DFT results

Q: What does DFT-r2SCAN give for the (110) facet of LaYPdCu [F-43m] (5.0 Å slab)?
A: The mean distance to the nearest neighbour is 2.790 Å, the distance between the film's outermost nuclei is 3.007 Å and the shortest distance between two atoms is 2.772 Å.

Task: estimate the DFT-HSE06 result for the (010) facet of Rh₄NiZn [C2/m] (11.8 Å slab).
Answer: calculated band gap 0.00 eV